Simulation summary

With transition-state theory on optB88-vdW//r2SCAN+rVV10, we obtain for the reaction Ru(C6H6)(chd) → Ru(C6H6)* + chd (Ru(C6H6)(chd) = (benzene)(1,3-cyclohexadiene)ruthenium) on TiN(111) ending in a complete oxygen layer at the would-be nitrogen sites, with every third O atom bonded to H (0.93 nm² cell, gas at 10 Pa) (remark: r2SCAN+rVV10 missed its lab check on sticking probabilities; crowded by its periodic images; its electronic state is in doubt; with estimated vibrations) a log10 of the rate constant from the adsorbed state in s⁻¹ at 250 °C of -11.1.